{"formula": "Al3Sc", "sg": "Pm-3m", "case": "isolated 1.3 nm thick (110) slab, 9 atomic layers thick, Al-terminated top and bottom, top side covered with 4.2 ordered H adatoms per nm²", "xc": "RPBE on rescaled r2SCAN geometries", "remark": "not checked against measurements", "energy of adsorption per hydrogen atom from 1/2 H2, negative when bound, neglecting zero-point vibrations [eV]": -0.09}
{"formula": "amorphous multicomponent oxide with In, Ga and Zn cations in a mole ratio of 1:3:2", "case": "O atom (bonded to 2 In, 1 Ga and 1 Zn; 3.36 Å from the defect) at interstitial H (charge -1; as H on metal; nearest metals Zn at 1.6 Å, Ga at 1.9 Å, Ga at 2.7 Å, Zn at 2.7 Å and Zn at 3.6 Å)", "xc": "r²SCAN", "remark": "such values missed their lab check; a learned potential made the glass; usually not the lowest form at this charge", "¹⁷O NMR quadrupolar coupling parameter C_Q [MHz]": 3.35, "quadrupole asymmetry parameter η": 0.76}
{"formula": "Re_3 cluster on the clean TaC(100) surface", "case": "unreacted with the surface", "xc": "r2SCAN+rVV10", "remark": "this method missed its lab check", "heaped or upright form energy, taken relative to the flat-lying form [eV]": 2.58}
{"formula": "uncovered (111) face of In2O3 in its bixbyite form", "case": "Cl atom (in Cl4Ta; bonded to Ta, and to In of the surface; Cl-Ta 2.55 Å, Cl-surface In 2.51 Å) of reacted TaCl5 (split into Cl4Ta (on In and O) and Cl (on In)), adsorbate coverage of 0.56 per nm²", "xc": "r2SCAN on r2SCAN+rVV10 geometries", "remark": "other products may be lower", "ground-state partial charge on Cl from Bader analysis [e]": -0.61, "atoms-in-molecules (AIM) charge on Cl with the core vacancy present and its charge counted [e]": 0.04, "gain in QTAIM electron population of the adsorbate due to the core hole (exaggerates the charge transfer)": 0.28}
{"formula": "In-Ga-O in the amorphous phase (In:Ga at. ratio 1:1)", "case": "O atom (bonded to 1 In and 2 Ga; 2.92 Å from the defect) at an O vacancy (charge 0; the missing O was bonded to 1 In and 2 Ga; nearest metals Ga at 1.5 Å, Ga at 1.7 Å, In at 2.3 Å, In at 3.5 Å and In at 3.6 Å)", "xc": "HSE06 on r2SCAN geometries", "remark": "such values missed their lab check; a learned potential made the glass", "¹⁷O NMR quadrupolar coupling parameter C_Q [MHz]": 4.44}
{"formula": "Al2SiO5 on (0001)-oriented GaN", "case": "N atom (bonded to 1 Si at 1.78 Å and 3 Ga at 2.00 to 2.01 Å; bonded to the added Si; 1.5 Å into the GaN from the interface at the Ga face (0001) of GaN) at a Ga dangling bond (backed by three N) with Si in place of the Ga (charge +1; spin moment 1 μB; 1.0 Å into the GaN from the interface at the Ga face (0001) of GaN) in a stack", "xc": "r2SCAN ΔSCF on HSE06 geometries", "remark": "atoms' shifts narrowly missed their lab check; one small model of the interface; the mean of any spin-split line", "EB(N 1s) − ⟨EB⟩(N 1s inside defect-free GaN) [eV]": 0.96}
{"formula": "reaction NiCp(NO)* → Ni(NO)* + (Cp)* on Ni/Si-terminated NiSi(010) (axes b < a < c)", "xc": "harmonic transition-state theory on r2SCAN+rVV10//rev-vdW-DF2", "remark": "the same calculation in rev-vdW-DF2 missed its lab check on barriers; no saddle, and the path may rise further", "lg(k_fwd/s⁻¹) at 200 °C": 3.1, "lg(k_fwd/s⁻¹) at 300 °C": 4.9, "lg(k_fwd/s⁻¹) at 400 °C": 6.1, "log10 of the reverse rate constant in s⁻¹ at 300 °C, per site at unit coverages": 0.4, "log10 of the reactive sticking coefficient at 300 °C": 0.0}
{"formula": "monoclinic HfO2", "sg": "P21/c", "case": "Ti on Hf's site next to interstitial N, charge 0, spin 1/2, about C1 symmetry, nucleus: O with 1 N at 1.32 Å, 1 Ti at 1.94 Å and 2 Hf at 2.54 to 2.81 Å, part of the defect, 1.32 Å from the atom with the most spin", "xc": "DD-PBE0 on HSE06 geometries", "remark": "this charge is never the stable one", "¹⁷O isotropic hyperfine coupling constant [MHz]": -29.4, "uniaxial hyperfine constant b of the oxygen-17 nucleus (A∥ = a + 2b) [MHz]": -61.5, "e²qQ/h for ¹⁷O [MHz]": -8.17, "Voronoi spin population of the atom [electrons]": 0.346}
{"formula": "wurtzite GaN", "sg": "P6_3mc", "case": "vacancy–manganese defect pair (V_N–Mn_Ga), spin magnetic moments of 4 and 3 μB in charge states +3 and +2, respectively", "xc": "HSE", "remark": "such barriers missed their lab check, and real ones can be far lower", "Marcus electron-capture barrier, q = +3 [eV]": 1.29, "classical hole capture barrier at charge +2 from the configuration coordinate diagram [eV]": 0.05, "hole capture barrier from Marcus theory (initial charge state +2) [eV]": 0.05}
{"formula": "amorphous multicomponent oxide with In, Ga and Zn cations in a mole ratio of 1:4:1", "case": "O atom (bonded to 1 In, 1 Ga and 1 Zn; 3.09 Å from the defect) at interstitial H (charge -1; as a hydroxyl; nearest metals Ga at 2.3 Å, Zn at 2.6 Å, Ga at 2.6 Å, In at 2.8 Å and Zn at 2.9 Å)", "xc": "LAK on r2SCAN geometries", "remark": "such values missed their lab check; a learned potential made the glass; metals trap two of the electrons, and in HSE06 such forms are almost never as stable as charge +1; includes a lasting rearrangement of the glass", "¹⁷O NMR quadrupolar coupling parameter C_Q [MHz]": 4.04}
{"formula": "interstitial oxygen near the SiO2-on-Si0.75Ge0.25(001) interface, Si0.75Ge0.25 strained to Si", "case": "1.8 Å from interface 1 inside Si0.75Ge0.25, charge-dependent bonding: 2 Si at 0, 2 Si at -2", "xc": "HSE", "remark": "one site in one model; one charge is only metastable; its rebonding leaves an atom further out short of a bond; the defect moves or rebonds away from this site; its depth differs with its charge; this method missed its lab check", "(0/-1) charge transition level above the VBM of Si0.75Ge0.25 [eV]": 3.79, "energy from the 0/-1 defect transition level up to the Si0.75Ge0.25 CBM [eV]": -2.87, "E(0/-1) − EV, with EV of amorphous SiO2 [eV]": 7.57, "E_CBM(a-SiO2) − ε(0/-1) [eV]": -0.10}
{"formula": "cubic Y2O3", "sg": "Ia-3", "case": "hydrogen–aluminum defect pair (H_i–Al_Y), +1 charge state, on the yttrium site with 6 oxygen neighbors between 2.25 and 2.33 Å", "xc": "r²SCAN", "Bader effective charge of an individual Y atom at a distance of 3.4 Å from the defect center [e]": 2.21, "mean Bader charge on 3 Y atoms at 3.6 Å from the defect centre [e]": 2.20, "mean Bader charge on 2 O atoms at 3.8 Å from the defect centre [e]": -1.46, "Bader effective charge of an individual Y atom at a distance of 3.9 Å from the defect center [e]": 2.21, "Bader effective charge of an individual Y atom at a distance of 4.0 Å from the defect center [e]": 2.21, "mean Bader charge on 2 Y atoms at 4.1 Å from the defect centre [e]": 2.20}
{"formula": "HfO2 (polar orthorhombic, No. 29) doped with La on 6.25% of cation sites and H on 3.12% of anion sites", "case": "stress-free, Hf30La2O62H2 SQS supercell, one configuration", "xc": "DFT-LDA", "remark": "not checked against measurements", "a-axis length [Å]": 5.204, "lattice parameter b [Å]": 5.008, "lattice parameter c [Å]": 5.034}
{"formula": "(110) face of rutile TiO2 without adsorbates", "case": "reaction Ti(tfac)2* + Htfac(g) → Ti(tfac)3* + H* (on O) (tfac = trifluoroacetylacetonate) at a top Ti atom (originally bonded to 5 O), surface unit cell of 1.15 nm²", "xc": "rev-vdW-DF2//r2SCAN+rVV10", "remark": "not checked against measurements; a state may be metastable; crowded by its periodic images; sensitive to the slab's thickness", "reaction energy of ligand uptake [eV]": -0.52}
{"formula": "indium substituting for hafnium near the interface of amorphous HfO2 on amorphous InGa3Zn2O8", "case": "a-HfO2 side, 0.6 Å from interface 2, site with 6 O nearest neighbors", "xc": "r²SCAN", "remark": "one site in one model; includes a wider rearrangement of the stack; involves a charge at which the stack's own anions bond to each other; not converged with the cell's size; the same calculation in HSE06 missed its lab check", "E(+1/-1) − EV, with EV of amorphous InGa3Zn2O8 [eV]": 0.64}
{"formula": "(11-20) face of alpha-AlF3", "case": "ligand transfer F* + SiCl2(CH3)2 → Cl* + SiFCl(CH3)2, which hands Cl to a top Al atom (originally bonded to 5 F), surface unit cell of 1.39 nm²", "xc": "transition-state theory on ωB97M-V//r2SCAN+rVV10", "remark": "r2SCAN+rVV10 missed its lab check on barriers; the products lie above the transition state", "log10(rate/s⁻¹) per free site, from the gas at 1 Torr and 250 °C": 4.3, "log10(rate/s⁻¹) per free site, from the gas at 1 Torr and 350 °C": 3.5, "log10 k_ads→TS (s⁻¹) at 150 °C, adsorbed state as reactant": 5.4, "log10 k_ads→TS (s⁻¹) at 250 °C, adsorbed state as reactant": 6.7, "log10 k_ads→TS (s⁻¹) at 350 °C, adsorbed state as reactant": 7.5}